Computed values

When a neutral Mg vacancy in K2MgCl2I2 (space group I4/mmm) (35-atom cell) is calculated with r2SCAN, the average outward displacement of the defect's nearest neighbors is 0.104 Å and the maximum host-atom displacement is 0.184 Å.
When a neutral vacancy on the Al sublattice (site 3 of 3) in AgAl₆ (space group No. 166) (28-atom cell) is calculated with r2SCAN, the average outward displacement of the defect's nearest neighbors is -0.022 Å and the maximum host-atom displacement is 0.089 Å.